Formula, Space group, Case, Theory, Mean atomic volume [Å³ per atom]
monoclinic CoNiGeSi, P2₁/m, -3% biaxial strain in the (001) plane, SevenNet-0 (machine-learned potential), 12.5
monoclinic W₂MoS₃Se₃, Cm, -0.75% biaxial strain in the (001) plane, optB88-vdW, 19.8
In4Ga4P5As3, Cm, -, PBE+D3(BJ), 24.2
trigonal NbAlN₂, P3̄m1, +1.2% biaxial strain in the (0001) plane, MACE-MPA-0 (machine-learned potential), 10.1